First-principles data

a-InGaZnO₄ (cooling rate 270 K/ps), O atom (bonded to 1 In and 2 Ga; 3.35 Å from the defect) at an O vacancy (charge +2; the missing O was bonded to 1 In and 3 Zn; nearest metals Zn at 1.9 Å, Zn at 2.1 Å, In at 2.6 Å, Zn at 2.9 Å and Ga at 3.3 Å); r²SCAN (remark: such values missed their lab check; a learned potential made the glass; includes a lasting rearrangement of the glass); quadrupole coupling C_Q of ¹⁷O 4.88 MHz; field-gradient asymmetry η 0.77